Simulation summary

## silicon dioxide in P3121, alpha-quartz lattice, isotropic in-plane tensile strain on (11-20), stress-free in the perpendicular direction
PBEsol results
remark: past the first instability in r2SCAN
average in-plane true stress at 26% biaxial strain: 40.2 GPa

## carbon in Fd-3m, (111) equi-biaxial tensile straining with free Poisson relaxation perpendicular to the plane
r2SCAN results
average in-plane true stress at 24% biaxial strain: 96.5 GPa
average in-plane true stress at 26% biaxial strain: 94.3 GPa